Computed values

compound  space group  case  functional  remark  result
HfSnS3  Pnma  holes  r2SCAN+SOC  The undoped crystal's own electrons and holes change the coefficient by 10 μV/K or more up to 10¹⁸ per cm³ at 900 K, and the second set's often at heavier doping and lower temperature too. Those values hang on the gap, and on giving electrons and holes the same relaxation time. r2SCAN usually makes a gap too narrow. HSE06 gives these bands a gap of 1.67 eV  S (300 K, doping 1e+18 cm⁻³) 501 uV/K; S (300 K, doping 1e+19 cm⁻³) 305 uV/K; S (300 K, doping 1e+20 cm⁻³) 128 uV/K; S (300 K, doping 1e+21 cm⁻³) 30 uV/K
Sr2CaV2O8  R-3m, #166  free holes  r2SCAN+SOC  -  S (300 K, doping 1e+18 cm⁻³) 746 uV/K; S (300 K, doping 1e+19 cm⁻³) 548 uV/K; S (300 K, doping 1e+20 cm⁻³) 353 uV/K; S (300 K, doping 1e+21 cm⁻³) 173 uV/K
beta-MoSi2  P6222, #180  free holes  r2SCAN+SOC  The undoped crystal's own electrons and holes change the coefficient by 10 μV/K or more up to 10¹⁹ per cm³ at 300 K, up to 10²⁰ at 600 K and up to 10²⁰ at 900 K, and the second set's often at heavier doping and lower temperature too. Those values hang on the gap, and on giving electrons and holes the same relaxation time. HSE06 gives these bands a gap of 0.54 eV  S (300 K, doping 1e+18 cm⁻³) 128 uV/K; S (300 K, doping 1e+19 cm⁻³) 286 uV/K; S (300 K, doping 1e+20 cm⁻³) 127 uV/K; S (300 K, doping 1e+21 cm⁻³) 38 uV/K
Cu2ZnSnTe2Se2  C2, #5  conduction electrons  r2SCAN+SOC  The undoped crystal's own electrons and holes change the coefficient by 10 μV/K or more up to 10¹⁹ per cm³ at 300 K, up to 10¹⁹ at 600 K and up to 10²⁰ at 900 K, and the second set's often at heavier doping and lower temperature too. Those values hang on the gap, and on giving electrons and holes the same relaxation time. r2SCAN usually makes a gap too narrow. HSE06 gives these bands a gap of 0.50 eV  S (300 K, doping 1e+18 cm⁻³) -118 uV/K; S (300 K, doping 1e+19 cm⁻³) -162 uV/K; S (300 K, doping 1e+20 cm⁻³) -63 uV/K; S (300 K, doping 1e+21 cm⁻³) -20 uV/K
2H-WSe2  P63/mmc, #194  conduction electrons  r2SCAN+SOC  The undoped crystal's own electrons and holes change the coefficient by 10 μV/K or more up to 10¹⁸ per cm³ at 900 K, and the second set's often at heavier doping and lower temperature too. Those values hang on the gap, and on giving electrons and holes the same relaxation time. r2SCAN usually makes a gap too narrow. HSE06 gives these bands a gap of 1.40 eV  S (300 K, doping 1e+18 cm⁻³) -563 uV/K; S (300 K, doping 1e+19 cm⁻³) -366 uV/K; S (300 K, doping 1e+20 cm⁻³) -180 uV/K; S (300 K, doping 1e+21 cm⁻³) -59 uV/K
C2H6Ag2N12  C2/c, #15  conduction electrons  HSE06+SOC  The electrons are so heavy that they may hop rather than move in bands, which the calculation assumes  S (300 K, doping 1e+18 cm⁻³) -749 uV/K; S (300 K, doping 1e+19 cm⁻³) -550 uV/K; S (300 K, doping 1e+20 cm⁻³) -351 uV/K; S (300 K, doping 1e+21 cm⁻³) -145 uV/K
La3BO3N2  Pnma, #62  free holes  HSE06+SOC  -  S (300 K, doping 1e+18 cm⁻³) 549 uV/K; S (300 K, doping 1e+19 cm⁻³) 352 uV/K; S (300 K, doping 1e+20 cm⁻³) 171 uV/K; S (300 K, doping 1e+21 cm⁻³) 51 uV/K
c-Zr3N4  I-43d  electrons  r2SCAN+SOC  The undoped crystal's own electrons and holes change the coefficient by 10 μV/K or more up to 10¹⁸ per cm³ at 900 K, and the second set's often at heavier doping and lower temperature too. Those values hang on the gap, and on giving electrons and holes the same relaxation time. r2SCAN usually makes a gap too narrow. HSE06 gives these bands a gap of 1.53 eV  S (300 K, doping 1e+18 cm⁻³) -440 uV/K; S (300 K, doping 1e+19 cm⁻³) -246 uV/K; S (300 K, doping 1e+20 cm⁻³) -89 uV/K; S (300 K, doping 1e+21 cm⁻³) -23 uV/K
CaAu2GeSe4  I222, #23  free holes  HSE06+SOC  -  S (300 K, doping 1e+18 cm⁻³) 438 uV/K; S (300 K, doping 1e+19 cm⁻³) 244 uV/K; S (300 K, doping 1e+20 cm⁻³) 83 uV/K; S (300 K, doping 1e+21 cm⁻³) 16 uV/K
Ca4BiSbO  I4mm, #107  free holes  HSE06+SOC  -  S (300 K, doping 1e+18 cm⁻³) 356 uV/K; S (300 K, doping 1e+19 cm⁻³) 184 uV/K; S (300 K, doping 1e+20 cm⁻³) 74 uV/K
SrZnPF  P4/nmm, #129  free holes  HSE06+SOC  -  S (300 K, doping 1e+18 cm⁻³) 623 uV/K; S (300 K, doping 1e+19 cm⁻³) 425 uV/K; S (300 K, doping 1e+20 cm⁻³) 231 uV/K; S (300 K, doping 1e+21 cm⁻³) 54 uV/K
2H-LiNbS2  -  free holes  HSE06+SOC  -  S (300 K, doping 1e+18 cm⁻³) 411 uV/K; S (300 K, doping 1e+19 cm⁻³) 217 uV/K; S (300 K, doping 1e+20 cm⁻³) 71 uV/K
Ag5InF8  C2/m, #12  free holes  r2SCAN+SOC  The undoped crystal's own electrons and holes change the coefficient by 10 μV/K or more up to 10¹⁸ per cm³ at 600 K and up to 10²⁰ at 900 K, and the second set's often at heavier doping and lower temperature too. Those values, of which some even have their sign reversed, hang on the gap, and on giving electrons and holes the same relaxation time. r2SCAN usually makes a gap too narrow. HSE06 gives these bands a gap of 2.23 eV; The holes are so heavy that they may hop rather than move in bands, which the calculation assumes  S (300 K, doping 1e+18 cm⁻³) 748 uV/K; S (300 K, doping 1e+19 cm⁻³) 550 uV/K; S (300 K, doping 1e+20 cm⁻³) 352 uV/K; S (300 K, doping 1e+21 cm⁻³) 158 uV/K
CaIn2S4  Cccm, #66  free holes  r2SCAN+SOC  -  S (300 K, doping 1e+18 cm⁻³) 582 uV/K; S (300 K, doping 1e+19 cm⁻³) 386 uV/K; S (300 K, doping 1e+20 cm⁻³) 204 uV/K; S (300 K, doping 1e+21 cm⁻³) 60 uV/K
monoclinic K3YF6  -  conduction electrons  HSE06+SOC  -  S (300 K, doping 1e+18 cm⁻³) -422 uV/K; S (300 K, doping 1e+19 cm⁻³) -230 uV/K; S (300 K, doping 1e+20 cm⁻³) -78 uV/K
MgS  R3m, #160  free holes  r2SCAN+SOC  -  S (300 K, doping 1e+18 cm⁻³) 569 uV/K; S (300 K, doping 1e+19 cm⁻³) 373 uV/K; S (300 K, doping 1e+20 cm⁻³) 192 uV/K; S (300 K, doping 1e+21 cm⁻³) 105 uV/K
BaNi2P4  Immm, #71  conduction electrons  HSE06+SOC  -  S (300 K, doping 1e+18 cm⁻³) 7 uV/K; S (300 K, doping 1e+19 cm⁻³) 7 uV/K; S (300 K, doping 1e+20 cm⁻³) 7 uV/K; S (300 K, doping 1e+21 cm⁻³) 6 uV/K
ordered AlSb0.5P0.5  I-42d, #122  free holes  HSE06+SOC  -  S (300 K, doping 1e+18 cm⁻³) 457 uV/K; S (300 K, doping 1e+19 cm⁻³) 274 uV/K; S (300 K, doping 1e+20 cm⁻³) 142 uV/K; S (300 K, doping 1e+21 cm⁻³) 55 uV/K
CuHg2AlS4  I-4  holes  r2SCAN+SOC  The undoped crystal's own electrons and holes change the coefficient by 10 μV/K or more up to 10¹⁹ per cm³ at 600 K and up to 10²⁰ at 900 K, and the second set's often at heavier doping and lower temperature too. Those values, of which some even have their sign reversed, hang on the gap, and on giving electrons and holes the same relaxation time. r2SCAN usually makes a gap too narrow. HSE06 gives these bands a gap of 1.33 eV  S (300 K, doping 1e+18 cm⁻³) 606 uV/K; S (300 K, doping 1e+19 cm⁻³) 412 uV/K; S (300 K, doping 1e+20 cm⁻³) 238 uV/K; S (300 K, doping 1e+21 cm⁻³) 103 uV/K
V2O5  P21/c  electrons  r2SCAN+SOC  -  S (300 K, doping 1e+18 cm⁻³) -536 uV/K; S (300 K, doping 1e+19 cm⁻³) -341 uV/K; S (300 K, doping 1e+20 cm⁻³) -171 uV/K; S (300 K, doping 1e+21 cm⁻³) -76 uV/K
ZnMo2O7  P21, #4  free holes  HSE06+SOC  The holes are so heavy that they may hop rather than move in bands, which the calculation assumes  S (300 K, doping 1e+18 cm⁻³) 726 uV/K; S (300 K, doping 1e+19 cm⁻³) 528 uV/K; S (300 K, doping 1e+20 cm⁻³) 330 uV/K; S (300 K, doping 1e+21 cm⁻³) 138 uV/K
MgSeO3·2H2O  P21/c, #14  free holes  r2SCAN+SOC  The holes are so heavy that they may hop rather than move in bands, which the calculation assumes  S (300 K, doping 1e+18 cm⁻³) 709 uV/K; S (300 K, doping 1e+19 cm⁻³) 510 uV/K; S (300 K, doping 1e+20 cm⁻³) 315 uV/K; S (300 K, doping 1e+21 cm⁻³) 139 uV/K
Ba2NBr  R-3m, #166  free holes  HSE06+SOC  -  S (300 K, doping 1e+18 cm⁻³) 689 uV/K; S (300 K, doping 1e+19 cm⁻³) 491 uV/K; S (300 K, doping 1e+20 cm⁻³) 296 uV/K; S (300 K, doping 1e+21 cm⁻³) 123 uV/K
Cu2CdO4  I41/amd, #141  conduction electrons  HSE06+SOC  -  S (300 K, doping 1e+18 cm⁻³) -643 uV/K; S (300 K, doping 1e+19 cm⁻³) -445 uV/K; S (300 K, doping 1e+20 cm⁻³) -245 uV/K; S (300 K, doping 1e+21 cm⁻³) -76 uV/K